Computed values

| formula | symmetry | method | electron effective mass m* [mₑ] |
|---|---|---|---|
| strontium niobium oxide Sr₂Nb₂O₇ | Cmc2₁ | r2SCAN | 1.07 |
| ordered Mg₀.₅Zn₀.₅O | P6̄m2 | PBEsol | 0.24 |